2H-Al₃GaN₄ (thickness 10 µm, doping 8e15 cm⁻³) / PBE electron-phonon scattering with PBE bands corrected to HSE06, in an energy-diffusion equation / electrons' drift velocity at breakdown 0.776 10⁷ cm/s
La3SnCN in P4mm / r2SCAN meta-GGA / density 5.86 g/cm³ / cohesive energy 5.39 eV/atom / states at Fermi level 0.461 per eV per atom
intermetallic Ce₃In in Pm3̄m / DFT (PBE) / volume 28.4 Å³/atom
uranium aluminum silicide (UAl₃Si) in P2/m / r2SCAN meta-GGA / density 6.30 g/cm³ / cohesive energy 4.35 eV/atom / states at Fermi level 0.511 per eV per atom
Pt₂SmB₂C in I4mm / r2SCAN meta-GGA / density 11.91 g/cm³ / energy above competing phases 508 meV/atom / states at Fermi level 0.42 per eV per atom
intermetallic La₃Pd₄ in R3̄ / r2SCAN meta-GGA / volume 23.5 Å³/atom
Zn2GeSe4 in I-42m / r²SCAN+rVV10 / energy of formation -0.60 eV/atom
complex of one Sn impurity and an adjacent vacancy (CN = 4 vacant site) in polar-phase HfO₂ with Δμ(O) = −3 eV / r²SCAN (Freysoldt) / depth of the first electron 2.62 eV / relaxation energy of the first electron 1.43 eV / optical depth of the first electron 4.05 eV / binding energy 0.185 eV